First-principles data

Compound	Case	Functional	Remark	Fragmentation energy at 0 K [eV]
AlH$_{2}$(NH$_{2}$)⁻(g) → AlH(NH$_{2}$)⁻(g) + H(g)	-	ωB97M-V//ωB97X-D3(BJ)	not checked against measurements; the ion is at best metastable	2.42
breakup of the free negative ion TiCl$_{3}$⁻ into TiCl$_{2}$ and Cl⁻ fragments	-	ωB97M-V//ωB97X-D3(BJ)	not checked against measurements	2.98
the gas-phase dissociation Ru(PF3)4⁺ → Ru(PF3)3 + PF3⁺	-	ωB97M-V//ωB97X-D3(BJ)	not checked against measurements; a ground state's spin is unsure	5.81
the gas-phase dissociation GeCl3(OEt)⁺ → GeCl2(OEt)⁺ + Cl	-	ωB97M-V//ωB97X-D3(BJ)	not checked against measurements; the ion is at best metastable	1.73
gas-phase dissociation BH(NHMe)2⁺ → BH(NHMe) + NHMe⁺ (rearranged)	-	ωB97M-V//ωB97X-D3(BJ)	not checked against measurements	2.97
gas-phase dissociation GaMe2(NMe2)⁺ → GaMe2⁺ + NMe2	-	ωB97M-V//ωB97X-D3(BJ)	not checked against measurements	1.87
the gas-phase dissociation AlMe(SH)⁺ → AlMe + SH⁺	-	ωB97M-V//ωB97X-D3(BJ)	not checked against measurements	6.27
gas-phase dissociation RhCp(N2)⁺ → RhCp + N2⁺	-	ωB97M-V//ωB97X-D3(BJ)	not checked against measurements	10.18
gas-phase dissociation Te(iPr)2⁻ (in loosely held pieces) → Te(iPr)⁻ + iPr	-	ωB97M-V//ωB97X-D3(BJ)	not checked against measurements; the ion is at best metastable	0.21
gas-phase dissociation MoCpH⁺ → MoCp⁺ + H	-	ωB97M-V//ωB97X-D3(BJ)	not checked against measurements	2.54
gas-phase dissociation TaCl5(py)⁺ → TaCl5 + pyridine⁺	py: pyridine	ωB97M-V//ωB97X-D3(BJ)	not checked against measurements	0.96
gas-phase fragmentation Pt(PF$_{3}$)⁺ → PF$_{3}$⁺ + Pt	-	ωB97M-V//ωB97X-D3(BJ)	not checked against measurements; includes a large, rough spin-orbit shift; unsure, as CCSD(T) disagrees; a ground state's spin is unsure	5.52
the gas-phase dissociation RhMe3⁺ → RhMe2⁺ + CH3	-	ωB97M-V//ωB97X-D3(BJ)	not checked against measurements; a ground state's spin is unsure	2.50
gas-phase dissociation GeCl3(NHtBu)⁺ → GeCl2(NHtBu)⁺ + Cl	-	ωB97M-V//ωB97X-D3(BJ)	not checked against measurements; the ion is at best metastable	2.37
gas-phase dissociation SiCl2(NCMe)⁺ → SiCl(NCMe) + Cl⁺	NCMe: acetonitrile	ωB97M-V//ωB97X-D3(BJ)	not checked against measurements	9.66
dissociation of gas-phase SnI⁺ into Sn⁺ and I	-	ωB97M-V//ωB97X-D3(BJ)	not checked against measurements	2.67
gas-phase dissociation Nb(vinyl)F4⁻ → Nb(vinyl)F3 + F⁻	-	ωB97M-V//ωB97X-D3(BJ)	not checked against measurements	3.78
the gas-phase dissociation SnMe3(SiH3)⁻ → SnMe3 + SiH3⁻	-	ωB97M-V//ωB97X-D3(BJ)	not checked against measurements; the ion is at best metastable	1.16